DFT results

Formula & Symmetry & Method & E_form [eV per atom] \\
\hline
Gd₃AsS₅Cl₂ & Cc, #9 & r2SCAN & -1.9 \\
perovskite-type Ta₂CuO₆ & Pmmm, #47 & r2SCAN+U & -2.7 \\
Zn₂Co₃V₂ & R3̄m, #166 & r2SCAN & 0.0 \\
Al₈IrSc₂ & P4/mmm, #123 & r2SCAN & -0.6 \\
ordered SrAg₂Sn₁.₅Ge₀.₅ & P4̄m2, #115 & r2SCAN & -0.3 \\
Bi6TiO8(PO4)2 & C2 & r2SCAN & -1.9 \\
ordered EuNi₂Ge₀.₅Si₁.₅ & P4mm, #99 & r2SCAN & -0.7 \\
AuPtZr & Cmcm, #63 & r2SCAN & -1.0 \\
Sc₂OBr₂ & C2/m, #12 & r2SCAN+rVV10 & -2.4 \\
AlPt₈Fe₂ & C2/m, #12 & r2SCAN & -0.4 \\
SnY₆S₄ & Cmcm, #63 & r2SCAN & -1.9 \\
Fr₃As₂Br₉ & P3̄m1, #164 & r2SCAN+rVV10 & -1.2 \\
ErYO₄H₂ & Pm, #6 & r2SCAN & -2.9 \\
Pu₂NaCl₈ & P1̄, #2 & r2SCAN+U & -2.2 \\
C11H8FeN4O7 & P-1 & r2SCAN+rVV10 & -0.4 \\
PrCeLi₂O₂Te₂ & P4mm, #99 & r2SCAN & -2.4 \\
IrNiSi₂ & Pmm2, #25 & r2SCAN & -0.5 \\
Ga₂ZnRh₃ & P3̄m1, #164 & r2SCAN & -0.7 \\
InHg₃AsSCl₄ & P6₃mc, #186 & r2SCAN+rVV10 & -0.8 \\
LiPbSeI & R3m & r2SCAN+rVV10 & -1.0 \\
AlIn₂Ti₃ & P4/mmm, #123 & r2SCAN & -0.3 \\
Cs2Ga3 & I4/mmm & r2SCAN & -0.2 \\
Ir₂RhMg₃Y₂La & Amm2, #38 & r2SCAN & -0.7 \\
Cm₆OsO₁₂ & R3̄, #148 & r2SCAN & -3.1 \\
MgTaNbO6 & P-31c & r2SCAN & -3.0 \\
CuMnCrO4 & Imma & r2SCAN+U & -1.8 \\
CoAg₂F₅ & Pbam, #55 & r2SCAN+U+rVV10 & -1.7 \\
SnNpK₂Br₈ & P2/m, #10 & r2SCAN+U & -1.5 \\
Mn₂Ba₄NaO₉ & P321, #150 & r2SCAN+U & -2.5 \\
Sn₂AgCuLa & I4̄m2, #119 & r2SCAN & -0.4 \\
Sc3RuIr2Ge3 & Amm2 & r2SCAN & -1.0 \\
NiGeP3 & Cc & r2SCAN & -0.2 \\